First-principles data

hybrid DFT (HSE06) gives cubic Ba$_{6}$In$_{2}$ON in #225 (remark: doubtful: the cell and its end members may not have kept one structure) a Ba$_{3}$InO–Ba$_{3}$InN mixing energy (Pm-3m endmembers as reference) of -25.99 meV atom⁻¹.